Calculated properties

Within transition-state theory on rev-vdW-DF2//r²SCAN+rVV10, CF3COOH adsorbed on methyl-terminated amorphous SiO₂ with residual OH (2.8 Si-CH₃ and 1.4 OH per nm²), a model of SiOCH (simulation cell cross-section 1.45 nm²) (remark: not checked against measurements; one patch of a glass that a learned potential made; the slab may have a lower form) is found to have a Arrhenius activation energy of molecular desorption (250 °C) of 0.66 eV, a log10 of the rate constant of molecular desorption in s⁻¹ (150 °C) of 9.6, a log10 of the rate constant of molecular desorption in s⁻¹ (250 °C) of 11.2, a log10 of the rate constant of molecular desorption in s⁻¹ (350 °C) of 12.2 and a log10 of the rate constant of molecular desorption in s⁻¹ (450 °C) of 12.9.